r2SCAN ΔSCF on r2SCAN+rVV10 geometries gives a surface W atom (bonded to 2 O and 10 W, and to C of the adsorbate; 1.2 Å below the adsorbate-free surface's top heavy atom) beside reacted Mo(CO)6 (split into C5MoO5 (on O) and CO (on W)) on W(110) with one threefold-site O atom per two top-layer W atoms (2×1 periodicity) (surface coverage 0.88 nm⁻²) (remark: its lab check passed, but had no case like this; other products may be lower) a binding energy of the W 4f7/2 photoemission line (zero at the Fermi level, calibrated using one measured line) of 31.70 eV, a XPS chemical shift of W 4f7/2 from the substrate component of 0.31 eV, an initial-state component of the W 4f7/2 binding energy shift with respect to the substrate line of 0.42 eV and a relaxation contribution to the W 4f7/2 chemical shift with respect to the substrate peak of -0.11 eV.